First-principles data

Sn2InAu2 [No. 194] | r²SCAN | atomic volume 23.9 Å^3/atom